Simulation summary

[r2SCAN ΔSCF on r2SCAN+rVV10 geometries] low-cristobalite SiO2 (101) facet terminated by single silanols at 4.9/nm², Cl atom (in Cl2HOZr; bonded to Zr; one of 2 alike) of the adsorbed product of the step O-ZrCl3* + H2O → O-ZrCl2(OH)* + HCl (earlier: ZrCl4 binds at O-H and loses Cl as HCl), adsorption density 0.61 nm⁻² (remark: not checked against measurements; the product may have lower forms): core-level Cl 2p3/2 binding-energy shift (relative to Cl bonded to Zr in gaseous ZrCl4) = -1.83 eV, initial-state part of the Cl 2p3/2 shift (relative to Cl bonded to Zr in gaseous ZrCl4) = -1.37 eV, final-state (screening) part of the Cl 2p3/2 shift (relative to Cl bonded to Zr in gaseous ZrCl4) = -0.46 eV
[PBEsol ΔSCF on r2SCAN+rVV10 geometries] clean Ru(0001), Cl atom (bonded to 3 Ru of the surface) of reacted HCl (split into Cl (on Ru) and H (on Ru)), adsorption density 0.99 nm⁻² (remark: not checked against measurements; other products may be lower): core-level Cl 2p3/2 binding-energy shift (relative to Cl bonded to H in gaseous HCl, after adding the adsorbate-free surface's work function) = -3.24 eV
[HSE06 ΔSCF on r2SCAN+rVV10 geometries] a-Al2O3 (7.2 F/nm²), Cl atom (bonded to Si, and to Al of the surface) of intact adsorbed SiMe3Cl, adsorption density 0.90 nm⁻² (remark: not checked against measurements; one small patch, and a learned potential made the glass; the surface is metastable, as it has a lower form): core-level Cl 2p3/2 binding-energy shift (relative to Cl bonded to Si in gaseous SiMe3Cl) = 1.20 eV
[RPBE ΔSCF on r2SCAN+rVV10 geometries] pristine RuAl (110) facet, Cl atom (bonded to Al, and to Ru of the surface; one of 2 alike) of intact adsorbed AlCl3, adsorption density 1.00 nm⁻² (remark: not checked against measurements; at best metastable, as a reacted form is lower): core-level Cl 2p3/2 binding-energy shift (relative to Cl bonded to Al in gaseous AlCl3, after adding the adsorbate-free surface's work function) = -2.87 eV
[HSE06 ΔSCF on r2SCAN+rVV10 geometries] bare, unpassivated (001) surface of the monoclinic polymorph of HfO2, Cl atom (in Cl3Ti; bonded to Ti) of reacted TiCl4 (split into Cl3Ti (on Hf and O) and Cl (on Hf)), adsorption density 0.95 nm⁻² (remark: not checked against measurements; the surface is metastable, as it has a lower form; other products may be lower): core-level Cl 2p3/2 binding-energy shift (relative to Cl bonded to Ti in gaseous TiCl4) = -1.61 eV
[RPBE ΔSCF on r2SCAN+rVV10 geometries] clean Mo(110), Cl atom (bonded to H, and to Mo of the surface) of intact adsorbed HCl, adsorption density 0.89 nm⁻² (remark: not checked against measurements; at best metastable, as a reacted form is lower): core-level Cl 2p3/2 binding-energy shift (relative to Cl bonded to H in gaseous HCl, after adding the adsorbate-free surface's work function) = -2.25 eV
[HSE06 ΔSCF on r2SCAN+rVV10 geometries] Si(100)-(2×1):H,OH with one of each on every dimer and all OH along the same edge of the row, Cl atom (in Cl2MoO2; bonded to Mo; accepting an H bond from O; one of 2 alike) of reacted MoO2Cl2 (inserted into a surface Si-Si bond), adsorption density 0.85 nm⁻² (remark: not checked against measurements; other products may be lower; less sure, as electrons probably drifted into a level that the hole pulls down): core-level Cl 2p3/2 binding-energy shift (relative to Cl bonded to Mo in gaseous MoO2Cl2) = -3.54 eV
[PBEsol ΔSCF on r2SCAN+rVV10 geometries] clean Ir(111), Cl atom (bonded to Al) of intact adsorbed AlCl3, adsorption density 0.98 nm⁻² (remark: not checked against measurements): core-level Cl 2p3/2 binding-energy shift (relative to Cl bonded to Al in gaseous AlCl3, after adding the adsorbate-free surface's work function) = -2.63 eV